DFT results

A surface Ru atom (bonded to 6 Al and 4 Ru, and to Cl and In of the adsorbate; 0.1 Å above the adsorbate-free surface's top heavy atom) beside reacted InCl3 (split into ClIn (on Ru) and 2 × Cl (on Al and Ru)) on clean RuAl(110) (adsorbed at a surface density of 1.00 × 10¹⁴ per cm²) was studied in r2SCAN on r2SCAN+rVV10 geometries (remark: other products may be lower), where its ground-state Bader charge of Ru equals -1.54 e and its Bader charge of Ru with the core hole (hole charge included) equals -1.41 e.
A surface Ru atom (bonded to 9 Ru, and to C of the adsorbate; 0.1 Å above the adsorbate-free surface's top heavy atom; one of 2 alike) beside the adsorbed product of the step ZnEt* → Zn* + Et* (earlier: ZnEt2 dissociates at its bond to Et) on bare Ru(0001) (coverage 0.99 per nm²) was studied in r2SCAN on r2SCAN+rVV10 geometries (remark: the product may have lower forms), where its ground-state Bader charge of Ru equals 0.10 e and its Bader charge of Ru with the core hole (hole charge included) equals -0.20 e.
Within DFT (r2SCAN), an extra Ru atom in amorphous Ti42Si8N50 (relaxed from the largest voids, mean over sites) (remark: a learned potential made the glass) is found to have a Bader partial charge of ruthenium at the transition state of the lowest-activation-energy hop of -0.25 e, a VB(Ru) at the TS of the lowest-Ea hop of 18.8 Å³, a m_Ru at the transition state (TS) of the lowest-barrier hop of 0.1 Bohr magnetons and a Ru nearest-neighbor distance in the transition state of the easiest hop of 2.09 Å.
A Ru atom (bonded to 7 C, and to 3 Rh of the surface) of intact adsorbed Ru(EtCp)2 on bare Rh(111) slab (adsorbed at a surface density of 1.01 × 10¹⁴ per cm²) was studied in r2SCAN on r2SCAN+rVV10 geometries (remark: partly dissociated, with a bond stretched by over 18%), where its ground-state Bader charge of Ru equals 0.52 e, its Bader charge of Ru with the core hole (hole charge included) equals 0.19 e and its core-hole-induced increase in the adsorbate's Bader electron count (overestimates CT) equals 1.08.
Migration of the Ru interstitial in cobalt disilicide (Fm-3m, #225) was studied in DFT (r2SCAN), where its Bader charge on Ru at the saddle point equals -1.06 e, its Ru magnetic moment at the saddle point equals 0.04 Bohr magnetons, its defect relaxation volume in the saddle-point configuration equals 13.9 Å³, its nearest ruthenium-silicon distance at the transition state equals 2.27 Å and its nearest ruthenium-cobalt distance at the transition state equals 2.82 Å.
Substitutional Ru on the Mo site (RuMo) in molybdenum mononitride (Pnma, #62) was studied in DFT (r2SCAN), where its Bader charge on Ru equals 0.92 e, its local magnetic moment on Ru equals 0.0 Bohr magnetons, its defect relaxation volume equals -0.9 Å³, its nearest Ru–N separation equals 2.16 Å and its nearest Ru–Mo separation equals 2.72 Å.
Within r2SCAN+rVV10, one Ru atom on free-standing monolayer 1H-WS2 with one W vacancy (where it lands) is found to have a Bader charge of Ru of 0.56 e, an atomic moment of ruthenium by Hirshfeld analysis of 0.22 Bohr magnetons, a N↑ − N↓ of 2 Bohr magnetons and a minimum Ru–S separation of 2.16 Å.